Ba3SO6, two-dimensional structure / PBEsol / average distance from each atom to its closest neighbor: 1.947 angstrom / vertical distance between the top and bottom atoms: 6.356 angstrom / unit cell dimension a: 6.260 angstrom / lattice parameter b: 7.534 angstrom / avg. 1NN shell distance (Ba site): 2.601 angstrom
ordered Cd0.5Zn0.5Se0.5Te0.5 (P3m1, no. 156), (0001) plane strained biaxially by +1%, remaining dimensions unchanged / PBEsol / average distance from each atom to its closest neighbor: 2.605 angstrom / shortest Te–neighbor distance in the first coordination shell: 2.638 angstrom / largest Te–ligand distance in the first coordination shell: 2.758 angstrom